Calculated properties

LaTcGe (P4/nmm) was studied in r2SCAN meta-GGA, where its magnetic moment equals 0.00 μB per atom. Within r2SCAN+rVV10, ZnGeSbP (Cc) is found to have a magnetic moment of 0.00 μB per atom. Pd2Cu2Zn3Sn2 (R-3m) was studied in DFT (PBEsol), where its magnetic moment equals 0.00 μB per atom. Ba4Cu7Si3P13 (R3c) was studied in r2SCAN meta-GGA, where its magnetic moment equals 0.00 μB per atom. α-sodium antimony disulfide was studied in r2SCAN meta-GGA, where its magnetic moment equals 0.00 μB per atom. Cs2LiLuBr6 (Fm-3m) was studied in r2SCAN+rVV10, where its magnetic moment equals 0.00 μB per atom. Zr3Ge (Pm-3n) was studied in DFT (PBEsol), where its magnetic moment equals 0.00 μB per atom. Within HSE06 hybrid DFT, LiCaFeAs2 (P21/c) is found to have a magnetic moment of 0.00 μB per atom.